DFT (PBE) predicts that a (001) film of intermetallic Fe4Ni (thickness ≈ 7 Å, Mn substituted for the outermost Fe) has a DOS near EF (about ±0.2 eV) of 0.881 states/eV per atom, a spin polarization near the Fermi level of -55.15 % and a highest spin magnetic moment among all atomic sites of 3.688 Bohr magnetons.
DFT (PBEsol) predicts that the intermetallic PdRu3(111) surface in No. 221 (4.4 Å thick layer) has an average nearest-neighbor distance of 2.550 Å, a slab thickness between the outermost nuclei of 2.248 Å and a smallest interatomic separation of 2.508 Å.
r2SCAN meta-GGA predicts that the (010) surface of Au2O3 in Fdd2 (6.4 Å film) has an average nearest-neighbor distance of 1.970 Å, a slab thickness between the outermost nuclei of 5.212 Å and a smallest interatomic separation of 1.945 Å.
SevenNet-l3i5 (machine-learned potential) gives Zr3Au4Pb2 in P-62m a mean atomic volume of 21.2 Å³/atom.
DFT (PBEsol) predicts that a neutral missing In atom in L12 La3In (32-atom supercell) has a DOS near EF (about ±0.4 eV) of 1.302 states/eV per atom.
PBE+D3(BJ) gives a sheet of MoSTe in P-3m1 (2 layers) a calculated band gap Eg of 0.90 eV.
PET-MAD-S 1.6 (machine-learned potential) gives Ca2Si3B in No. 155 a mean atomic volume of 18.3 Å³/atom.
DFT (PBE) gives Na2Cu2TeO6 in No. 12 a highest spin magnetic moment among all atomic sites of 0.556 Bohr magnetons.
MACE-MPA-0 (machine-learned potential) gives lanthanum lutetium oxide in No. 156 a mean atomic volume of 14.7 Å³/atom.
SCAN gives a neutral Li interstitial defect in schafarzikite-type zinc antimonite (28-atom supercell, referenced to the pure elements) (remark: doubtful: it includes the strain energy of another functional's geometry) a formation enthalpy of 0.67 eV.
DFT (PBE) predicts that ZrTa2C3 in Immm has a DOS near EF (about ±0.2 eV) of 0.296 states/eV per atom.
r2SCAN meta-GGA gives La3Te2S in No. 139 a θD from the mean sound velocity of 229.3 K.